[RPBE on r2SCAN geometries] (2×1)-reconstructed Si(100) surface with one H per dimer atom, of which 1.7 per nm² are then replaced with F, recoil ejection of F from the surface, kick along the outward normal to the F atom, which has 1 F-Si bond to the surface and is outermost, 1.18 nm² cell at 0 K (remark: the same calculation in r2SCAN missed its lab check on differences between elements' cohesive energies): energy cost of removing a neutral fluorine atom with all atomic positions fixed = 5.59 eV
[HSE06 on r2SCAN geometries] α-cristobalite SiO2(101) with 4.9 OCH3 per nm², recoil ejection of CH3 from the surface, kick along the outward normal to the group CH3 as a whole, which has 1 C-O bond to the surface and whose C lies 1.02 Å below the highest atom, 1.63 nm² cell at 0 K (remark: not checked against measurements): frozen-geometry removal energy E_rem of neutral CH3 = 4.65 eV
[r2SCAN+rVV10 on r2SCAN geometries] dimerized Si0.5Ge0.5(100) (2×1) with one H adsorbed on every dimer atom, recoil ejection of GeH from the surface, kick along the outward normal to the group GeH as a whole, which has 2 Ge-Ge and 1 Ge-Si bonds to the surface and whose Ge lies 1.45 Å below the highest atom, 1.22 nm² cell at 0 K (remark: not checked against measurements): frozen-geometry removal energy E_rem of neutral GeH = 6.19 eV